Calculated properties

Crystal & Symmetry & System & Method & Remark & Result \\
\hline
a single Ag adatom at a B step (with a triangular microfacet) of Ti(0001) & - & - & RPBE & - & energy at the step's foot relative to the terrace -0.173 eV \\
amorphous multicomponent oxide with In, Ga and Zn cations in a mole ratio of 2:1:3 & - & O atom (neighbours Zn at 2.00 Å (which has 4 O), In at 2.07 Å (4 O), Zn at 2.13 Å (4 O), In at 2.20 Å (4 O); 3.01 Å from the defect) at an O vacancy holding two H (charge 0; as two H on metals; the missing O was bonded to 4 In; nearest metals In at 2.2 Å, In at 2.3 Å, In at 2.4 Å, In at 2.8 Å and Zn at 3.0 Å) & HSE06 ΔSCF on r²SCAN geometries & not checked against measurements; a learned potential made the glass & core-level O 1s binding-energy shift (relative to its element's mean in the defect-free film) 0.07 eV \\
clean W(110) & - & O atom (bonded to C, and to 2 W of the surface) of intact adsorbed RuCpEt(CO)2, coverage 0.88 per nm² & r²SCAN ΔSCF on r²SCAN+rVV10 geometries & its lab check passed, but had no case like this & core-level O 1s binding energy (from the Fermi level, calibrated to one measured line) 531.47 eV \\
reaction Ir(hfac)(CO)$_2$* → Ir(hfac)(CO)* + CO* on Ir(111) precovered with 7.4 Si per nm² & - & 1.61 nm² cell, hfac: hexafluoroacetylacetonate & RPBE//rev-vdW-DF2 & the surface itself rearranges; the barrier may be too high, as the path starts above the reactants' lowest state & activation barrier from the adsorbed reactant 1.49 eV \\
bare buckled-dimer Ge(100)-p(2×2) surface & - & band of the Mo-O stretch of O bonded to Mo (one mode per cell) at the reacting site after the step MoO2Cl* → MoO2* + Cl* (earlier: MoO2Cl2 dissociates at its bond to Cl), 1.3 nm² cell & DFT (PBEsol) & not checked against measurements; the product may have lower forms & infrared intensity (per cell, field normal to the surface) 4.1 km/mol \\
4H-SiC & - & Be replacing Si adjacent to Al replacing Si (Be$_{\mathrm{Si}}$–Al$_{\mathrm{Si}}$), 4H polytype, charge -1, spin 1, on the hexagonal site of Si and the hexagonal site of Si, about C1 symmetry, nucleus: C with 3 Si at 1.85 to 1.87 Å and 1 Al at 2.01 Å, 5.46 Å from the atom with the most spin & DD-PBE0 on HSE06 geometries & the ground state is unsure & isotropic ¹³C hyperfine coupling a 6.32 MHz; axial ¹³C hyperfine coupling b (A∥ = a + 2b) 5.74 MHz; net spin on the atom (in its Voronoi cell) 0.111 electrons \\
atomic nitrogen occupying a subsurface interstice of silicon/titanium-terminated TiSi(210) & - & axes b < c < a, the most weakly bound atom of an adsorbed layer of 10.3 N atoms/nm² (10 per cell), with the others left on the surface, most stable site 2.15 to 4.3 Å deep & RPBE on rescaled rev-vdW-DF2 geometries & the same calculation in rev-vdW-DF2 missed its lab check on pure metals; the layer reconstructs the surface, and other reconstructions may be lower; reference state: metastable, as a structure with one of the layer's atoms under the surface lies lower & energy relative to N on the surface 0.67 eV \\
tBuNH2 adsorbed on bare monoclinic ZrO2(-111) & - & coverage 0.75 per nm², intact & r²SCAN+rVV10 & - & adsorption energy (negative if bound) -1.64 eV \\
TiSi2 & Cmcm & Ni migration by the vacancy mechanism, on Ti's site, paired with a vacancy of Ti, axes a < c < b & RPBE on r²SCAN geometries & the same calculation in r2SCAN missed its lab check & activation energy of diffusion at a fixed vacancy concentration 3.43 eV \\
dissociation of adsorbed SiH$_2$Cl$_2$ into adsorbed SiHCl$_2$ and adsorbed H on the Si-terminated (011) surface of IrSi (b < a < c setting) precovered with 5.1 F per nm² & - & 1.57 nm² cell & optB88-vdW//rev-vdW-DF2 & the same calculation in rev-vdW-DF2 missed its lab check on clean surfaces' barriers; it may split as it lands & activation barrier from the adsorbed reactant 0.16 eV \\
Cl-terminated ($\bar{1}$11) surface of monoclinic HfO$_2$ with 9.2 Cl atoms per nm² & - & ligand transfer Cl* + HBr → Br* + HCl, which hands Br to a top Hf atom (originally bonded to 4 O and 3 Cl), 1.31 nm² cell & r²SCAN+rVV10 & a far lower form of the product probably exists; includes the strain of a crowded layer & length of the new Br-Hf bond in the product 2.69 Å \\
GaAl$_7$N$_8$ & Cm & Au replacing Ga (Au$_{\mathrm{Ga}}$), an ordered alloy & DD-RSH-CAM & spin-orbit coupling matters here, and is left out; less sure for a partly filled d or f shell; a charge may not be stable & transition level above valence band (+4/+1) 0.28 eV; transition level below conduction band (+4/+1) 5.70 eV \\
clean Mo(110) & - & band of the C-H stretch of CH2 bonded to C and two Mo (the higher in wavenumber of 2 such; one mode per cell) at the reacting site after the step Et* → CH2=CH2* + H* (earlier: Et is adsorbed alone), 1.1 nm² cell & rev-vdW-DF2 & the product may have lower forms & mean length of the stretching bonds 1.099 Å \\
amorphous InGaZnO$_4$ (a-InGaZnO$_4$) & - & O atom (bonded to 1 In, 1 Ga and 2 Zn; 3.60 Å from the defect) at an O vacancy (charge +2; the missing O was bonded to 1 In, 1 Ga and 2 Zn; nearest metals Zn at 2.2 Å, Zn at 2.4 Å, Ga at 2.5 Å, In at 2.6 Å and Ga at 3.5 Å) & LAK on r²SCAN geometries & such values missed their lab check; a learned potential made the glass; the sign means little, as η is near 1 & quadrupole coupling C_Q of ¹⁷O -0.63 MHz \\
shorted capacitor of polar (Pca21) Hf0.5Zr0.5O2 (001) on Ti-ended TiN(111) and under Ir(111) & - & 8 cation planes thick, ordered alloy, rock-salt TiN and fcc Ir strained to fit the film, abrupt single-domain model, polarization counted from cubic fluorite, polarized toward the top interface & LDA on r²SCAN+rVV10 geometries & the same calculation in HSE06 missed its lab check; the top electrode is strained by up to 6.9% & electron barrier (interface that the polarization points away from) 0.93 eV; electron barrier (interface that the polarization points toward) 2.54 eV; hole barrier (interface that the polarization points away from) 3.11 eV; hole barrier (interface that the polarization points toward) 1.50 eV \\
gaseous AsCl2(OtBu) & - & name: (tert-butoxy)dichloroarsine & binary-encounter-Bethe (BEB) theory on G0W0 levels//ωB97X-D3(BJ) & not checked against measurements & electron-impact ionization rate coefficient (Maxwellian electrons, kT = 2 eV) 4.1e-16 m³/s; electron-impact ionization rate coefficient (Maxwellian electrons, kT = 3 eV) 4e-15 m³/s; electron-impact ionization rate coefficient (Maxwellian electrons, kT = 5 eV) 2.9e-14 m³/s; electron-impact ionization rate coefficient (Maxwellian electrons, kT = 10 eV) 1.6e-13 m³/s \\
Pb$_2$ZrTiO$_6$ & R3m & vanadium replacing Pb, on the 3a site with 9 O neighbours at a mean 2.77 Å & HSE06 hybrid DFT & a charge may not be stable; a further charge may be stable; this method missed its lab check & highest stable charge 3 e; lowest stable charge -3 e \\
interstitial O near the interface of Hf0.5Zr0.5O2/SiO2 on Si(001) & - & 0.1 Å into the Si from interface 4, the lower (001) face of Si against SiO2, bonded to 2 Si at charge 0, bonded to 2 Si at charge -2, Fermi level at the VBM of Si, against O2 molecules & HSE06 hybrid DFT & one site in one model; not converged with the cell's size; its depth differs with its charge; not checked against measurements & formation energy (charge -2) -0.22 eV \\
single-layer TiOF$_2$ with the NbOI$_2$-type structure & - & relaxed from a polar start & HSE06 on r²SCAN+rVV10 geometries & not checked against measurements; the polar form is unstable; another form is lower than the polar one & calculated band gap 4.71 eV \\
hexagonal MoSe$_2$ (2H, P63/mmc) with 6.25% Cl occupancy of the Se site (2.0×10²¹ Cl atoms/cm³) & - & bulk layered crystal, periodic array of neutral dopants, at the undoped r2SCAN+rVV10 lattice, site symmetry 3m, no spin-orbit coupling & HSE06 on r²SCAN+rVV10 geometries & not checked against measurements; another form is close in energy, and other methods may prefer it; its carriers are neither clearly free nor bound & energy of the conduction valley at 0.25 of the way from K to H relative to the band edge (undoped host) 0.171 eV; depth of the valence valley at K below the valence band edge (undoped host) 0.274 eV; change on doping in the depth of the valence valley at K below the valence band edge -0.036 eV \\
initially bare TiN(100), after adding 8.4 O per nm² & - & one impact of a neutral 25 eV Ar atom, incident along the normal, aimed at a point 0.1 Å from the highest Ti atom, on a line that passes 0.10 Å from Ti at the top and 1.90 Å from O 0.2 Å above the top, slab at 0 K, at the moment of the greatest force on the projectile & r²SCAN molecular dynamics & one trajectory, not a mean & force on the projectile 54.5 eV/Å; distance from the projectile to the nearest Ti atom 1.53 Å; depth of the projectile (below the host's highest atom, negative above it) -1.41 Å; kinetic energy of the projectile 5.54 eV \\
Ga vacancy with added 2 H near the interface of amorphous Al$_2$O$_3$ on amorphous InGaZnO$_4$ & - & 2.2 Å into the amorphous InGaZnO4 from interface 1 & HSE06 hybrid DFT & one site in one model & net spin moment (charge state +2) 1 μB; largest Hirshfeld spin of one atom, on O (charge state +2) 0.49 μB \\
BN & F-43m & O on N's site next to interstitial H, charge +1, spin 1/2, about C3v symmetry, nucleus: B with 1 H at 1.22 Å and 3 N at 1.51 Å, 1.22 Å from the atom with the most spin & HSE06 hybrid DFT & this charge is never the stable one & quadrupole coupling eQVzz/h of ¹¹B 0.26 MHz; field-gradient asymmetry η 0.00; net spin on the atom (in its Voronoi cell) 0.262 electrons; net s spin on the atom (in its PAW sphere) 0.025 electrons; net p spin on the atom (in its PAW sphere) 0.291 electrons \\
amorphous Si$_3$N$_4$ terminated with 4.3 F atoms and 4.3 NH groups per nm² & - & etch step ClF3(g) → ClF2 (on a further N) + F (on the site's own Si), with none of the surface's bonds parted (the first reaction of ClF3 near the Si-N back bond of (*N)SiF3; once the site has reacted with 2 HF), at a site with one Si that starts bonded to F at 1.57, F at 1.58, F at 1.58 and N at 1.67 Å, 1.16 nm² cell & rev-vdW-DF2//r²SCAN+rVV10 & not checked against measurements; its edge-sharing tetrahedra may be unusually reactive; one patch of a glass that a learned potential made; one site of one small amorphous model; the product is barely a minimum; the surface is metastable, as it has a lower form & reaction energy (from the separated reactants to the product) -1.13 eV \\
In-Ga-O in the amorphous phase (In:Ga at. ratio 1:5) & - & Ga atom (bonded to 4 O; 3.91 Å from the defect) (the lower in coupling of 2 such) at an O vacancy (charge +2; the missing O was bonded to 3 Ga; nearest metals Ga at 1.9 Å, Ga at 1.9 Å, Ga at 2.0 Å, Ga at 3.5 Å and Ga at 3.6 Å) & LAK on r²SCAN geometries & such values missed their lab check; a learned potential made the glass & quadrupole coupling C_Q of ⁷¹Ga -15.8 MHz \\
N vacancy near the interface of SiO2 on Si3N4 (model 2) & - & 2.2 Å into the amorphous Si3N4 from interface 2, at a site bonded to 3 Si & HISS & one site in one model; not converged with the cell's size; the same calculation in HSE06 missed its lab check & transition level above valence band of amorphous Si3N4 (+3/+1) 1.85 eV \\
H_i near the Si$_3$N$_4$/GaN interface, both polar faces of GaN & - & 2.7 Å into the amorphous Si3N4 from interface 1, the Ga face, (0001), of GaN against Si3N4, bonded to 1 N at charge +2, bonded to 1 Si at charge -1 & HISS & one site in one model; the defect moves or rebonds away from this site; the H stays a proton, with its electrons on the stack's own atoms; its depth differs with its charge; the same calculation in HSE06 missed its lab check & effective correlation energy U (charge 0) -0.45 eV \\
amorphous multicomponent oxide with In, Ga and Zn cations in a mole ratio of 3:1:1 & - & O atom (bonded to 3 In at 2.09 to 2.15 Å), defect-free, quenched sample 5 & LAK on r²SCAN geometries & such values missed their lab check; a learned potential made the glass & quadrupole coupling C_Q of ¹⁷O 4.46 MHz \\
NiSi & Pnma & Cr on Ni's site, rich limits set by the pure elements or spontaneous vacancies, ignoring other compounds & PBEsol on r²SCAN geometries & not checked against measurements & solution energy (Ni-rich, Cr from bulk Cr) 1.32 eV; solution energy (Si-rich, Cr from bulk Cr) 0.14 eV \\
amorphous SiO$_2$ surface model (OH coverage = 4.1 nm⁻²) & - & band of the bend of OH bonded to Si (one mode per cell) at the reacting site before the step O-H* + (O)2MoCl3* → (O)3MoCl2* + HCl (earlier: MoCl5 binds at O-H and loses Cl as HCl, then the grafted group loses Cl as HCl to another O-H), 1.5 nm² cell & DFT (PBEsol) & such values missed their lab check in r2SCAN+rVV10; one small patch, and a learned potential made the glass & harmonic wavenumber 1043 cm-1 \\
hexagonal La$_2$O$_3$ & - & F replacing O (F$_{\mathrm{O}}$), on the O site with 6 La neighbours at a mean 2.73 Å, net spin 1 μB at charge 0 and 0 μB at charge -1, in a metastable form at charge -1 & r2SCAN meta-GGA & one charge would lose its carrier to a band; such barriers missed their lab check, and real ones can be far lower & classical capture barrier from the configuration-coordinate curves (electron capture at charge 0) 0.13 eV \\
Si(100)-(2×1), with one H on each dimer atom, after adding 2.5 HCl per nm² & - & one impact of a neutral 25 eV Ar atom, incident along the normal, on a line that passes 0.89 Å from H 0.8 Å below the top and 0.40 Å from Si 2.1 Å below the top, slab at 0 K, depths below the host's highest atom, negative above it & r²SCAN molecular dynamics & one trajectory, not a mean & kinetic energy of the projectile (at 1.2 fs) 25.01 eV; kinetic energy of the projectile (at 7.1 fs) 24.89 eV; kinetic energy of the projectile (at 13.1 fs) 24.03 eV; kinetic energy of the projectile (at 19 fs) 21.55 eV; kinetic energy of the projectile (at 25.6 fs) 17.37 eV; kinetic energy of the projectile (at 31.2 fs) 9.04 eV \\